Simulation summary

According to MACE-MPA-0 (machine-learned potential), rhombohedral In4NiPd2 (No. 166) (lattice parameters set to Pd2NiSn4 values) has a lowest optical-branch frequency at the BZ center (negative for an imaginary mode) of 63.75 cm^-1.

At the GGA-PBEsol level, monoclinic Nb2Cd3O8 (No. 12) shows a lowest optical-branch frequency at the BZ center (negative for an imaginary mode) of 53.13 cm^-1, an average ε∞ of 4.297 and a n∞ (orientational average) of 2.073.

According to HSE06 hybrid DFT, orthorhombic CuPt2Ir (No. 47) has a lowest optical-branch frequency at the BZ center (negative for an imaginary mode) of 101.8 cm^-1.

At the PET-OMat-S (machine-learned potential) level, cubic ZnCo4Sc (No. 216) (under uniaxial strain of +4.5% in the [111] direction, other dimensions fixed) shows a lowest optical-branch frequency at the BZ center (negative for an imaginary mode) of 104.8 cm^-1.